Calculated properties

an O vacancy near the interface of amorphous Al2O3 on amorphous SiO2, 4.4 Å into the amorphous Al2O3 from interface 1, at a site bonded to 3 Al / r2SCAN (remark: one site in one model; a metastable level in HSE06; includes a wider rearrangement of the stack; not converged with the cell's size; a lower structure may be missing; the same calculation in HSE06 missed its lab check) / (+2/+1) charge transition level above the VBM of amorphous Al2O3: 2.89 eV